formula & symmetry & system & functional & remark & result \\
\hline
amorphous indium gallium oxide with an atomic In:Ga ratio of 1:5 & - & O atom (bonded to 1 In and 2 Ga at 1.87 to 2.12 Å), defect-free, quenched sample 4 & LAK on r2SCAN geometries & such values missed their lab check; a learned potential made the glass; the sign means little, as η is near 1 & quadrupole coupling C_Q of ¹⁷O -3.35 MHz \\
Al & Fm-3m & random substitution of aluminum by palladium, 12.0 per 100 lattice sites & r2SCAN on PBEsol geometries & - & rough share of the projected density of states at the Fermi level (on Al) 62 %; rough share of the projected density of states at the Fermi level (on Pd) 38 % \\